Calculated properties

We ran DFT (PBEsol) on LaNbS4 in C2/c (remark: doubtful) and found that its hole mass (harmonic mean over directions) is 0.395 m_e.